Within r²SCAN+U, Tl2CuCo3F12 (thallium copper cobalt fluoride) (P1, No. 1) is found to have an electron density of states mass of 18 m_e, an effective density of conduction states at 300 K of 1.9e+21 per cm³, a distance to the next conduction band of its spin of 0.05 eV, a hole mass of 4.3 m_e, a hole density of states mass of 7.3 m_e and an effective density of valence states at 300 K of 5e+20 per cm³.